{"compound": "Ta substituting for Si at the (131) twin boundary in C54 TiSi2", "system": "2.74 solute atoms per nm², with a the shortest axis and c the longest", "method": "r2SCAN meta-GGA", "shortest Ta-Si distance [Å]": 2.52, "shortest Ta-Ti distance [Å]": 2.83, "Bader charge of the Ta solute [e]": 0.70, "expansion normal to the boundary, relative to the clean one [Å]": 0.19}